## rutile tin dioxide (P4₂/mnm), v(Sn), charge -3, spin 1/2, about C1 symmetry, nucleus: Sn with 6 O at 2.04 to 2.08 Å, 3.97 Å from the atom with the most spin
HSE06 results
remark: the isotropic part lacks core polarization
smallest-magnitude principal value of the ¹¹⁹Sn hyperfine tensor: 20.3 MHz
¹¹⁹Sn HFC tensor principal value (second largest in magnitude): 21.1 MHz
largest-magnitude principal value of the ¹¹⁹Sn hyperfine tensor: 21.4 MHz